Q: What does r2SCAN+rVV10 give for the reaction Zn-O + H2S → Zn-SH + H-O of one molecule with one Zn-O bond in amorphous InGaZnO4 (at one 1.97 Å bond picked for a low transition state and for a low product, with the attacked Zn bonded to 4 O, and the leaving O to 2 Zn and 2 In at angles of 84°, 113° and 166° to the bond) (remark: a learned potential made the glass; other bonds change too; the attacked bond doesn't fully break)?
A: The ZPE correction to the TS energy (relative to the gas-phase molecule and the empty glass) is 0.03 eV and the ZPE correction to the reaction energy (from the gas-phase molecule and pristine glass) is 0.19 eV.

Q: What does r2SCAN+rVV10 give for the reaction C3H8(g) → CH(CH3)2* + H* (dissociative adsorption; CH(CH3)2 goes to the In adatom and H to the In rest atom) at an adatom and the nearest rest atom (bare In and bare In) on clean InN(0001)-2×2 with In adatoms (1.30 nm² cell)?
A: The zero-point vibrational energy (ZPVE) correction to the TS energy, relative to the separated reactants is -0.18 eV and the ZPE(product) − ZPE(separated reactants) is -0.11 eV.

Q: What does r2SCAN+rVV10 give for the reaction Si-H + H2 → Si-H + H2 of one molecule with one Si-H bond in Si-rich a-SiN:H with 13 at.% H (Si52N56H16 model) (at one 1.48 Å bond picked as typical, with the attacked Si bonded to 1 H and 3 N, and the leaving H to 1 Si) (remark: the glass is a bond-switching model; other bonds change too)?
A: The ZPE correction to the TS energy (relative to the gas-phase molecule and the empty glass) is 0.11 eV.

Task: estimate the r2SCAN+rVV10 result for the reaction Si-N + CH3OH → Si-OCH3 + H-N of one molecule with one Si-N bond in vitreous Si2N2O (at one 1.75 Å bond picked as typical, with the attacked Si bonded to 1 O and 3 N, and the leaving N to 3 Si at angles of 87° and 134° to the bond) (remark: a learned potential made the glass; other bonds change too; the attacked bond doesn't fully break).
Answer: ZPE correction to the TS energy (relative to the gas-phase molecule and the empty glass) -0.01 eV and ZPE correction to the reaction energy (from the gas-phase molecule and pristine glass) 0.11 eV